{"formula": "RbKAs", "sg": "#166", "xc": "r²SCAN", "modulus of rigidity [GPa]": 9, "Young modulus [GPa]": 22}
{"formula": "Cs4BaSr3As4O12", "sg": "#1", "xc": "r²SCAN", "magnetic moment per atom [Bohr magnetons per atom]": 0.0}